DFT results

cluster of 4 Rh atoms on freestanding single-layer MoS2 with one S vacancy per 16 top-layer S sites, most stable cluster geometry obtained, surface reaction not included
functional: GGA-PBEsol
remark: the same calculation in r2SCAN+rVV10 missed its lab check; each separated part has a vacancy of its own; rests on an intact structure that is metastable against reacting with the surface
average adatom–adatom binding energy per atom of the cluster, isolated-adatom reference (positive = attractive): -0.33 eV
dissociation energy for loss of one atom as an isolated adatom: -0.69 eV
splitting energy into 2-atom + 2-atom adsorbed clusters: 0.20 eV

2-atom In cluster on TiN(111) terminated by a complete O layer at the positions of the next N layer, most stable cluster geometry obtained, surface reaction not included
functional: GGA-PBEsol
remark: the same calculation in r2SCAN+rVV10 missed its lab check; an idealized termination
average adatom–adatom binding energy per atom of the cluster, isolated-adatom reference (positive = attractive): -0.13 eV
dissociation energy for loss of one atom as an isolated adatom: -0.25 eV
mean adsorption energy per atom relative to free atoms (positive = exothermic): 2.61 eV

a 4-atom Cu cluster on α-cristobalite SiO2(101) with 4.9 F per nm², lowest form found, unreacted with the surface
functional: rev-vdW-DF2
remark: the same calculation in r2SCAN+rVV10 missed its lab check
average adatom–adatom binding energy per atom of the cluster, isolated-adatom reference (positive = attractive): 1.55 eV
dissociation energy for loss of one atom as an isolated adatom: 2.50 eV
ΔE per atom relative to bulk metal: 1.91 eV
mean adsorption energy per atom relative to free atoms (positive = exothermic): 1.69 eV
splitting energy into 2-atom + 2-atom adsorbed clusters: 1.57 eV

Al6 cluster adsorbed on the bare (100) surface of distorted cubic TaN, most stable cluster geometry obtained, surface reaction not included
functional: RPBE
remark: the same calculation in r2SCAN+rVV10 missed its lab check; a larger cell may hold a lower, longer shape; a soft, vacancy-free slab, unlike the real crystal
average adatom–adatom binding energy per atom of the cluster, isolated-adatom reference (positive = attractive): 0.23 eV
dissociation energy for loss of one atom as an isolated adatom: 0.42 eV
ΔE per atom relative to bulk metal: 0.30 eV
mean adsorption energy per atom relative to free atoms (positive = exothermic): 2.85 eV
splitting energy into 4-atom + 2-atom adsorbed clusters: 0.41 eV
splitting energy into 3-atom + 3-atom adsorbed clusters: 0.34 eV